Calculated properties

monoclinic SrCaO₄ (C2) / PET-OMat-S (machine-learned potential) / polycrystalline shear modulus in the Voigt-Reuss-Hill approximation: 37.77 GPa / Hill-averaged Young's modulus: 97.63 GPa / polycrystalline Poisson's ratio ν (Hill average): 0.292 / longitudinal sound speed in the polycrystalline material: 5.905 km/s / polycrystalline transverse sound velocity: 3.198 km/s / Debye temperature ΘD from the average sound velocity: 437.1 K
Sn5C3Si2 (Cm) / GGA-PBEsol / electronic density of states near the Fermi level (within about 0.2 eV): 0.138 states/eV per atom